DFT results

1. La2Pt2Bi (P4/mbm): r2SCAN V/N 25.5 Å3/atom
2. Sc2NiSi3 (Fmmm): r2SCAN V/N 16.2 Å3/atom